## Zn$_{5}$Mn$_{3}$ in Cmmm
DFT-r2SCAN results
volume: 14 Å³/atom

## scheelite-type strontium tungsten oxide
r²SCAN+U results
electronic permittivity: 3.34
lowest optical vibration at Γ: 75 cm⁻¹
highest vibration at Γ, with the longitudinal shift: 932 cm⁻¹

## alpha-zirconium, (11$\bar{2}$2) surface
r²SCAN+rVV10 results
work function: 3.6 eV
expt.: Zr (α, P63/mmc): work function = 4.05 eV

## CaSiAsP in I2$_{1}$2$_{1}$2$_{1}$
DFT-r2SCAN results
formation energy: -0.7 eV/atom

## Y$_{4}$N$_{2}$Te$_{2}$S in C2/m
r²SCAN+rVV10 results
magnetic moment: 0.0 μB/atom

## Na2Ni(CN)4·3H2O in P-1
DFT-r2SCAN results
density: 1.83 g/cm³
energy above competing phases: 156 meV/atom
cohesive energy: 4.50 eV/atom

## Ga$_{3}$Cu$_{3}$Te$_{4}$Se$_{2}$ in C2
DFT-r2SCAN results
formation energy: -0.4 eV/atom

## In2SnTe in I-42d, V on In's site
the study of a defect (r²SCAN+rVV10, against HSE06's band edges) results
defect's formation energy in mid-gap, under the growth that favours it: 1.62 eV

## Ba2Pt4As2P in I-4m2, (114) surface
RPBE results
adsorption energy of H by RPBE: -0.12 eV
adsorption energy of CO by RPBE: -1.169 eV
adsorption energy of H less that of CO by RPBE: 1.05 eV

## GaSrLiN$_{2}$ in C2/m
DFT-r2SCAN results
magnetic moment: 0.0 μB/atom

## BeZn$_{2}$O$_{3}$ in Cmc2$_{1}$
r²SCAN+rVV10 results
theoretical least direct gap: 2.64 eV

## GaIrLa$_{2}$ in P2$_{1}$/m
r²SCAN+rVV10 results
density: 8.68 g/cm³
energy above competing phases: 44 meV/atom
cohesive energy: 5.49 eV/atom
states at Fermi level: 0.81 per eV per atom

## Ca$_{7}$Sb$_{3}$O$_{2}$ in I4/mmm, (107) surface
DFT-r2SCAN results
surface energy: 0.7 J/m2

## YbAuSn in P-6m2
r²SCAN+rVV10 results
elongation of the equilibrium shape: 1
flatness of the equilibrium shape: 1.18
mean surface energy of the equilibrium shape: 1.174 J/m²
formation energy of a 5 nm particle: -0.628 eV per atom
sphericity of the equilibrium shape: 0.95

## holmium orthotantalate in C2/c
DFT-r2SCAN results
electronic permittivity: 4.32
lowest optical vibration at Γ: 107 cm⁻¹
highest vibration at Γ, with the longitudinal shift: 829 cm⁻¹

## Be$_{3}$Nb in R$\bar{3}$m
DFT-r2SCAN results
magnetic moment: 0.0 μB/atom